{"formula": "tetragonal Cu3 Li3 Pd1(0 0 1) surface", "sg": "No. 107", "xc": "r2SCAN meta-GGA", "surface energy [J/m2]": 0.36}